ordered TaHf0.5Ti0.5O4 [Immm]
functional: PBE
remark: doubtful: it includes the strain energy of another functional's geometry
ΔE_f: -2.89 eV atom⁻¹

Ba3ZrTi2O9 [P4mm]
functional: LAK
remark: doubtful: it includes the strain energy of another functional's geometry
ΔE_f: -3.50 eV atom⁻¹

CuGaCl4 [P2/m]
functional: PET-OMAD-S+D3(BJ) (machine-learned potential)
ΔE_f: -0.89 eV atom⁻¹

BaNiSTe [Pmm2]
functional: PET-OMat-S (machine-learned potential)
ΔE_f: -0.97 eV atom⁻¹

Mn2Ag4GaSn [R-3m]
functional: WC
remark: doubtful: it includes the strain energy of another functional's geometry
ΔE_f: 0.14 eV atom⁻¹

Fe5Rh4Cu [P4/m]
functional: SCAN
remark: doubtful: it includes the strain energy of another functional's geometry
ΔE_f: -0.15 eV atom⁻¹

forsterite (Mg2SiO4) [Pnma]
functional: PBEsol
ΔE_f: -2.93 eV atom⁻¹
measured: formation enthalpy -2170.4 kJ/mol, or -3.2135 eV/atom (olivine, 298.15 K)

Na2NiCl4 [I41/amd], spins ferromagnetic
functional: PBE
remark: doubtful: it includes the strain energy of another functional's geometry
ΔE_f: -1.20 eV atom⁻¹

CsBa2PBr2 [P-6m2]
functional: SevenNet-l3i5 (machine-learned potential)
ΔE_f: -1.67 eV atom⁻¹

VW3 [Cmmm]
functional: r²SCAN
ΔE_f: -0.06 eV atom⁻¹

CdSiS2 [P-6m2]
functional: LDA
ΔE_f: -0.27 eV atom⁻¹

CoNiSi2 [P4/mmm]
functional: PBEsol
ΔE_f: -0.45 eV atom⁻¹

Th5Bi3 [P63/mcm]
functional: r2SCAN+D3(BJ)+SOC
remark: doubtful: it includes the strain energy of another functional's geometry
ΔE_f: -0.51 eV atom⁻¹

In2GaN2Sb [P3m1]
functional: PBEsol
ΔE_f: -0.06 eV atom⁻¹

Mg3Y2Sb4 [P-43m]
functional: r²SCAN
ΔE_f: -0.68 eV atom⁻¹

zirconium silicate (ZrSiO4) [Cmmm]
functional: r2SCAN+rVV10
remark: doubtful: it includes the strain energy of another functional's geometry
ΔE_f: -3.19 eV atom⁻¹
measured: ZrSiO4 (zircon, I41/amd): formation enthalpy -486 kcal/mol (298 K)